Within hybrid DFT (HSE06), ruthenium at the silicon position in 3C-silicon carbide (F-43m, No. 216) (3C polytype, charge +1, spin 1/2, about D2d symmetry, nucleus: C with 4 Si at 1.88 to 1.89 Å, 3.63 Å from the atom with the most spin, mean of 4 alike) is found to have a principal ¹³C hyperfine value (smallest in size) of 1.40 MHz, a principal ¹³C hyperfine value (middle in size) of 1.40 MHz, a principal ¹³C hyperfine value (largest in size) of 3.84 MHz and a core-polarization part of the isotropic ¹³C hyperfine coupling of -0.47 MHz.